DFT results

1. ZnTe in F-43m, Ge on Te's site, charge -2: DFT (PBEsol) Ge–Zn distance to the 4 nearest Zn neighbors 2.36 Å, Ge–Zn stretching force constant for the 4 nearest Zn neighbors 7.2 eV/Å²